{"compound": "Cu(111) on Ga2O3(010) (β-gallia structure)", "method": "r2SCAN+rVV10", "remark": "this method failed a lab check: a work of adhesion's change between two substrates", "work of separation [J m-2]": 1.65, "work of adhesion (limited to the metal's work of cohesion) [J m-2]": 1.65, "Young–Dupré contact angle [degrees]": 96.2}
{"compound": "hexagonal Hf₃Al₃C₅(0001) contact to tetragonal MnF₂(101)", "method": "r2SCAN+rVV10 with HSE06 band edges", "remark": "this method failed a lab check: a barrier's change between two metals on one substrate", "n-type SBH [eV]": 1.76, "p-type SBH [eV]": 3.06}
{"compound": "Cmcm Sr2Ta2O7(010) on Fm-3m Rb2PbCl6(110)", "method": "r2SCAN+rVV10", "work of separation [J m-2]": 0.169, "shortest interfacial contact distance [Å]": 3.11, "dipole potential step across the interface [eV]": 0.306}
{"compound": "Fm-3m Ag(110) on I-42d CuInTe2(110), fit 2", "method": "r2SCAN+rVV10", "shortest interfacial contact distance [Å]": 2.60, "dipole potential step across the interface [eV]": -0.361}
{"compound": "tetragonal BaHI(001) with a cubic ZnTe(110) overlayer", "method": "r2SCAN+rVV10 with HSE06 band edges", "valence band offset of the film with respect to the substrate [eV]": 0.797, "conduction band offset of the film with respect to the substrate [eV]": -0.662}
{"compound": "body-centered cubic Ta(100)/orthorhombic SrCO₃(101) interface", "method": "r2SCAN+rVV10", "remark": "this method failed a lab check: work of separation", "work of separation [J m-2]": 0.747}
{"compound": "hexagonal Re(0001)/GaSe(0001) (P6₃/mmc) interface, lattice match 2", "method": "r2SCAN+rVV10", "shortest interfacial contact distance [Å]": 2.60, "dipole potential step across the interface [eV]": 0.905}
{"compound": "MgAl2S4 on MoS2", "method": "r2SCAN+rVV10", "binding energy between the layers [meV/Å²]": 14.7, "interfacial distance [Å]": 3.38, "interlayer dipole step [eV]": -0.116}
{"compound": "In0.3125Ga0.6875As/In0.5625Al0.4375As on In0.3125Ga0.6875As(001)", "method": "HSE06 with spin–orbit coupling", "conduction band offset of the second layer with respect to the first layer [eV]": 0.371, "valence band offset of the first layer with respect to the second layer [eV]": 0.164, "computed Eg(first layer) [eV]": 0.793, "computed Eg(second layer) [eV]": 1.33}
{"compound": "orthorhombic NiSi(001)/hexagonal Ti(10-10) interface", "method": "r2SCAN+rVV10", "work of separation [J m-2]": 4.41, "shortest interfacial contact distance [Å]": 2.42, "CPD [eV]": 0.680}
{"compound": "face-centered cubic Pt(111)/orthorhombic SrCaSn(001) interface", "method": "r2SCAN+rVV10", "remark": "this method failed a lab check: work of separation", "work of separation [J m-2]": 2.85}
{"compound": "Pd(001) on Al2O3(100) (β-gallia structure)", "method": "r2SCAN+rVV10 with HSE06 band edges", "n-type SBH [eV]": 3.11}
{"compound": "body-centered cubic Mo(110) contact to polar orthorhombic ZrO₂(100), lattice match 3", "method": "r2SCAN+rVV10 with HSE06 band edges", "remark": "this method failed a lab check: a barrier's change between two metals on one substrate", "n-type SBH [eV]": 1.41, "p-type SBH [eV]": 4.09}
{"compound": "monoclinic CaGa₄O₇(20-1) with a trigonal BaMg₂P₂(0001) overlayer", "method": "r2SCAN+rVV10 with HSE06 band edges", "valence band offset of the film with respect to the substrate [eV]": 2.81, "conduction band offset of the film with respect to the substrate [eV]": 0.0816}
{"compound": "Ga₂AsP(110)–Lu interface", "method": "r2SCAN", "specific interface energy γi [J m-2]": -4.02}
{"compound": "face-centered cubic Al(111)/trigonal TiS₂(0001) interface", "method": "r2SCAN+rVV10", "remark": "this method failed a lab check: work of separation", "work of separation [J m-2]": 0.925}
{"compound": "C49 ZrSi₂(010)/rhombohedral LiCoO₂(10-14) interface", "method": "r2SCAN+rVV10", "remark": "this method failed a lab check: work of separation", "work of separation [J m-2]": 2.91}
{"compound": "MgCu2-type HfMo₂(111)/cubic HfW₂(111) interface", "method": "r2SCAN+rVV10", "work of separation [J m-2]": 7.21, "shortest interfacial contact distance [Å]": 2.67, "CPD [eV]": -1.43}
{"compound": "Fm-3m CaF2(111) on Cm B4C(010)", "method": "r2SCAN+rVV10", "shortest interfacial contact distance [Å]": 1.43}
{"compound": "P63/mmc WS2(0001) on F-43m CdSe(111)A", "method": "r2SCAN+rVV10", "work of separation [J m-2]": 0.187, "shortest interfacial contact distance [Å]": 3.17, "dipole potential step across the interface [eV]": 0.130}
{"compound": "rhombohedral B₆P(10-11) with a cubic ZnTe(110) overlayer", "method": "r2SCAN+rVV10 with HSE06 band edges", "valence band offset of the film with respect to the substrate [eV]": 0.759, "conduction band offset of the film with respect to the substrate [eV]": -0.410}
{"compound": "NbFeSb", "space_group": "F-43m", "system": "(111) surface, no spin", "method": "r2SCAN", "remark": "may be polar", "surface energy [J m-2]": 2.06}
{"compound": "monoclinic Nb₂Se(100)/Cu3Au-type NbIr₃(110) interface", "method": "r2SCAN+rVV10", "work of separation [J m-2]": 3.44, "shortest interfacial contact distance [Å]": 2.53, "CPD [eV]": -0.592}
{"compound": "monoclinic Ni₃Sn₄(001) contact to cubic SrTiO₃(100)", "method": "r2SCAN+rVV10 with HSE06 band edges", "remark": "this method failed a lab check: a barrier's change between two metals on one substrate", "n-type SBH [eV]": 0.278, "p-type SBH [eV]": 3.06}